Compound; Space group; System; measured; Functional; Remark; Result
PbSi3C2Ge2; P3m1; -; -; rev-vdW-DF2; -; "calculated density 5.734 g/cm^3; average nearest-neighbor distance 2.162 Å; a 3.194 Å; lattice parameter c 15.10 Å; average Pb-site bond length (first coordination sphere) 2.461 Å"
ordered TiSi0.75Ge0.25; Pmmm; -; -; DFT-PBE; -; "calculated density 4.819 g/cm^3; average nearest-neighbor distance 2.628 Å"
Ga4Al3P7; R3m; R3m ordering, 43% unlike pairs; -; DFT-PBE; -; "calculated density 3.279 g/cm^3; average nearest-neighbor distance 2.382 Å; a 3.893 Å; lattice parameter c 66.74 Å"
Ti2TaN3; Immm; -; -; DFT-PBEsol; -; "calculated density 9.060 g/cm^3; average nearest-neighbor distance 2.113 Å; a 3.015 Å; unit-cell parameter b 4.270 Å; lattice parameter c 9.073 Å; average of the 6 shortest interatomic distances from the Ta site 2.151 Å"
ScPb2BiO6; Amm2; -; -; DFT-r2SCAN; -; "calculated density 8.645 g/cm^3; average nearest-neighbor distance 2.128 Å; a 8.297 Å; unit-cell parameter b 5.921 Å; lattice parameter c 5.977 Å; average of the 6 shortest interatomic distances from the Bi site 2.099 Å"
TiP-type HfP; -; -; density 9.78 g/cm³ (X-ray), a = 3.65 Å (hexagonal); DFT-PBEsol; -; "calculated density 9.930 g/cm^3; average nearest-neighbor distance 2.567 Å; a 3.627 Å; lattice parameter c 12.30 Å; average of the 6 shortest interatomic distances from the Hf site 2.599 Å"
AgAuSn8; C222; -; -; DFT-PBEsol; -; "calculated density 8.355 g/cm^3; average nearest-neighbor distance 2.861 Å; a 6.508 Å; unit-cell parameter b 11.68 Å; lattice parameter c 6.561 Å; average of the 8 shortest interatomic distances from the Ag site 2.881 Å"
rock-salt ScN; -; -; density 4.21 g/cm³ (cubic, theoretical (fully dense) density), a = 4.496 Å (face-centred cubic); DFT-PBE; -; "calculated density 4.280 g/cm^3; average nearest-neighbor distance 2.253 Å; a 4.506 Å; average of the 6 shortest interatomic distances from the N site 2.253 Å"
HfTa2MoC4; Pmm2; -; -; DFT-r2SCAN; -; "calculated density 12.63 g/cm^3; average nearest-neighbor distance 2.219 Å; a 3.164 Å; unit-cell parameter b 4.482 Å; lattice parameter c 6.344 Å; average of the 6 shortest interatomic distances from the Mo site 2.255 Å"
CaMnSb2; I4/mmm; -; CaMnSb2 (SrZnSb2 type, Pnma): density 5.43 g/cm³ (single crystal, X-ray density, X-ray diffraction); DFT-PBE; not the ground state; "calculated density 5.571 g/cm^3; average nearest-neighbor distance 2.951 Å; a 4.383 Å; lattice parameter c 21.01 Å; average of the 12 shortest interatomic distances from the Ca site 3.387 Å"
NbAg5Sn2; Pmm2; -; -; DFT-r2SCAN; -; "calculated density 9.521 g/cm^3; average nearest-neighbor distance 2.869 Å; a 4.677 Å; unit-cell parameter b 5.817 Å; lattice parameter c 5.574 Å; average of the 12 shortest interatomic distances from the Nb site 3.007 Å"
Ga2AlP2As; P3m1; -; -; DFT-PBEsol; -; "calculated density 3.990 g/cm^3; average nearest-neighbor distance 2.372 Å; a 3.903 Å; lattice parameter c 9.569 Å; average of the 4 shortest interatomic distances from the Ga site 2.388 Å"